Computed values

formula	case	theory	remark	site spin magnetisation (Voronoi-cell integration) [electrons]
Si	pair made of Au at a substitutional site and F in an interstitial position, charge -1, spin 1/2, about Cs symmetry, nucleus: Si with 4 Si at 2.34 to 2.36 Å, 7.75 Å from the atom with the most spin, mean of 2 alike	DD-PBE0 on HSE06 geometries	sensitive to the k-mesh	0.018